Simulation summary

We ran r2SCAN+D4+SOC on orthorhombic Cu2Te (copper telluride) (Cmcm) (-1% (010) biaxial strain) and found that its volume is 19.3 Å3/atom.
We ran WC on tetragonal Cd3Lu4Ga intermetallic (P4/mmm) and found that its calculated bandgap is 0.00 eV.
When tetragonal Ta2Au9Ni intermetallic (P4/mmm) is calculated with r2SCAN meta-GGA (remark: without LO-TO splitting), the highest-frequency Γ mode without LO–TO splitting is 147 1/cm.
We ran r2SCAN+D3(BJ)-ATM on thiourea (CH4N2S) phase VI (Pnma) (at 2 GPa) and found that its CBM effective mass is 1.67 m_e.